First-principles data

V4Cr3AgO12 (space group P1) by PBE+U => largest spin moment on one atom 3.040 μB